Simulation summary

* cubic perovskite AlBiO3 (Pm-3m): HSE06 hybrid DFT theoretical band-gap energy 2.8 eV
* Al3PtCo2 (Cmmm, #65): r2SCAN+rVV10 formation energy per atom -0.7 eV/atom
* Al5RuCu4 (P4/mmm, #123): AM05 DOS near E_F (about ±0.2 eV) 0.215 states/eV per atom
* Ir2FeHf3 (P4/mmm, #123), +2.4% biaxial strain in the (001) plane, other dimensions held: DFT (PBEsol) (remark: doubtful) DOS near E_F (about ±0.2 eV) 0.670 states/eV per atom
* Ag3LaSb2 (P-3m1, #164): HSE06 hybrid DFT theoretical band-gap energy 0.0 eV
* In2LaNaI6 (R3, #146), -3% uniaxial strain along [0001]: PET-OMat-S (machine-learned potential) mean atomic volume 46 Å³ per atom
* C8H18N2Te4 (C2/m): r2SCAN+D3(BJ) theoretical minimum vertical band gap 1.230 eV
* OsCoBa2O6 (Fm-3m, #225): r2SCAN meta-GGA (remark: not the ground state) lowest zone-centre optic mode frequency (negative when imaginary) 66.26 cm-1
* AlHg2LiSe4 (I-4, #82): r2SCAN meta-GGA electron effective mass m* 0.16 mₑ
* Ga2Mn2Sm (I4/mmm, #139): PBEsol+U (remark: not the ground state) magnetic moment per atom 2.2 μ_B/atom
* ZrTeSe2 (Pm, #6), on the lattice of ZrTeS2: MS-B86bl theoretical band-gap energy 0.0 eV
* Be4CsAs2P (C2/m, #12): SCAN theoretical band-gap energy 0.3 eV
* TaLi7O6 (R3, #146), +0.75% shear strain between [0001] and [11-20]: PET-OMat-S+D3(BJ) (machine-learned potential) strain energy 0.131 meV per atom, shearing stress 0.626 GPa
* CoPbNaH6 (F-43m, #216): SCAN mean atomic volume 10 Å³ per atom
* Al2HfF8 (C2/m, #12): MGGAC theoretical band-gap energy 3.0 eV
* WMg4Te3O16 (C2, #5), -3% biaxial strain in the (001) plane, other dimensions held: HSE06 hybrid DFT theoretical band-gap energy 4.5 eV
* AuAgK2O2 (C2/m, #12): DFT (PBEsol) (remark: doubtful) electron effective mass m* 0.71 mₑ
* Ni6Co2FeMn3 (Pmm2, #25): DFT (PBEsol) mean atomic volume 11 Å³ per atom
* HgCdSe2 (P4/mmm, #123), at 1.5 GPa: TM DOS near E_F (about ±0.4 eV) 0.384 states/eV per atom
* AlBrI2 (P-1, #2), at 8 GPa: r2SCAN+D3(BJ) mean atomic volume 27 Å³ per atom
* As2Se3 (C2/m, #12), +1% uniaxial strain along [010]: PBEsol+D3(BJ) theoretical minimum vertical band gap 0.542 eV [measured: unstrained As2Se3 (phase not stated): smallest direct gap = 2.0 eV (single crystal, 300 K, optical absorption)]
* Sc2MgSiO6 (R-3, #148): HSE06 hybrid DFT theoretical band-gap energy 6.5 eV
* W2AlNaO8 (P-3m1, #164): r2SCAN+rVV10 optical absorption threshold at 10 per micron 5.257 eV, power reflection coefficient at 589 nm 10.03 %, real part of the complex refractive index at 589 nm 1.927, optical extinction coefficient at a wavelength of 589 nm 0.000, real part of the complex refractive index at 193 nm 1.846, optical extinction coefficient at a wavelength of 193 nm 0.994 [measured: W2AlNaO8 (orthorhombic): refractive index = 1.702 (at 589 nm, greatest principal value)]
* SnHgLi2S2Se2 (Fmm2, #42): DFT-LDA polycrystalline shear wave velocity 1.686 km s⁻¹, elastic-constant Debye temperature T_D 197.8 K